1. CrC7O5NHF2 in P-1, #2: r2SCAN+rVV10 formation energy per atom -0.71 eV per atom